{"compound": "SrCaNCl", "space_group": "Imma", "method": "r2SCAN+rVV10", "mass density [g/cm3]": 3.56, "decomposition energy (negative if stable) [meV/atom]": 76, "cohesive energy [eV/atom]": 4.31}